## MnP-type nickel monosilicide(100), film thickness 10.3 Å
WC results
density of states within about 0.2 eV of the Fermi level: 0.383 states/eV per atom

## SiGe in P3m1
DFT (PBE) results
volume: 22 Å³ per atom